gaseous Pt(MeCp)Me2(NH2)⁺, doublet, cation of: amidodimethyl(methylcyclopentadienyl)platinum | ωB97X-D3(BJ) | C-Pt-N bond angle: 89 degrees | MeCp-Pt-N angle: 134 degrees